crystal, space group, method, shear modulus μ [GPa], Young's modulus (Y) [GPa]
LuGe2O5F, #62, r2SCAN, 103, 263
VIrGe, F-43m, r2SCAN, 73.9, 198
BaSrTiO4, #129, r2SCAN, 67, 170
V3Ni9Cu2Zn2, #11, r2SCAN, 85, 224
ZnGaPS, #25, r2SCAN, 45, 115
BeThPO4N, P21/c, r2SCAN, 86, 220
LiSbO3 (lithium antimonate), #12, r2SCAN, 44, 113
Th2HfSe6, #162, r²SCAN+rVV10, 15, 39
TiCuGe, #189, r2SCAN, 85, 213
chalcopyrite copper aluminum ditelluride, -, PBEsol, 26, 67
BaThSnO, #129, r²SCAN+rVV10, 30, 76
Na2SO3, P-3, r2SCAN, 23, 60
MgBeO2, #122, r2SCAN, 76, 197
GdLu2Al5O12, I4122, r²SCAN+rVV10, 114, 287
Pt8PSe7, #160, r2SCAN, 21, 55
Bi2NiO6, P42/mnm, r²SCAN+U, 67, 175